[SCAN+rVV10] TiCoSi4 (R-3m), (11-20) surface, 9.0 Å film: E_vac − EF = 4.59 eV
[r²SCAN+D3(BJ)] VHfTaC3(110) surface (I4mm), d_slab = 4.4 Å: E_vac − EF = 3.27 eV
[DFT (r2SCAN)] Ir2RhAl8, (001) film, about 11 Å thick (on the ordered crystal's own axes), with Ga for the outermost Al: E_vac − EF = 4.56 eV
[DFT (PBEsol)] Pt2Sn5(10-11) surface (R-3m), d_slab = 7.8 Å: E_vac − EF = 4.24 eV
[DFT (r2SCAN)] RuCoGaGe(110) surface (F-43m), d_slab = 6.2 Å: E_vac − EF = 4.83 eV
[r²SCAN+rVV10] FePt2Ni (I-4m2), (100) surface, 7.4 Å film: E_vac − EF = 4.95 eV
[r²SCAN+SOC] TiTaPtAl3(010) surface (Amm2), d_slab = 11.6 Å: E_vac − EF = 4.26 eV
[DFT-LDA] ordered HfSe1.2Te0.8 (Cm), ultrathin sheet, 2 ML: E_vac − EF = 5.21 eV
[HISS] Ti6CO2 (Pnnm), (001) surface, 8.9 Å film: E_vac − EF = 2.89 eV
[DFT (PBEsol)] Zr3Ti2Ag(101) surface (P4/mmm), d_slab = 11.9 Å: E_vac − EF = 3.62 eV
[DFT (r2SCAN)] CdZn2Se3, V_Cd^× in a sheet, 36-atom host supercell (remark: doubtful): E_vac − EF = 6.33 eV
[hybrid DFT (HSE06)] NbRh2Zn(100) surface (I4/mmm), d_slab = 6.1 Å: E_vac − EF = 4.35 eV
[DFT-LDA] Ca9In4 (I4/m), (101) surface, 9.8 Å film: E_vac − EF = 2.53 eV
[DFT (PBEsol)] Co2GaGe2(0001) surface (P-3m1), d_slab = 4.7 Å: E_vac − EF = 4.85 eV
[hybrid DFT (HSE06)] NbSn2(100) surface (I4/mmm), d_slab = 7.3 Å: E_vac − EF = 4.31 eV
[hybrid DFT (HSE06)] Ti3Zn2O(001) surface (P4132), d_slab = 5.1 Å: E_vac − EF = 3.63 eV
[hybrid DFT (HSE06)] SrYPt2P2(11-20) surface (P-3m1), d_slab = 8.2 Å: E_vac − EF = 4.04 eV
[DFT (r2SCAN)] CaAg2Ga2(100) surface (P4/nmm), d_slab = 4.3 Å: E_vac − EF = 3.96 eV
[DFT (PBEsol)] PdAu2Sn6(100) surface (C2/m), d_slab = 20.2 Å: E_vac − EF = 4.37 eV
[r²SCAN+D3(BJ)] TaMnTe2 (P21/c), ultrathin sheet, 1-layer-thick film (remark: doubtful): E_vac − EF = 4.28 eV
[optB88-vdW] BaAg, slab cut parallel to the (010) plane, slab thickness of about 10 Å: E_vac − EF = 1.80 eV
[DFT (r2SCAN)] LaCoAl(010) surface (C2/m), d_slab = 4.4 Å: E_vac − EF = 2.10 eV
[DFT (r2SCAN)] La2PtN2(001) surface (I4/mmm), d_slab = 12.6 Å (remark: doubtful): E_vac − EF = 2.34 eV
[N12] MgAu2AgAl2(10-10) surface (P-3m1), d_slab = 11.6 Å: E_vac − EF = 4.43 eV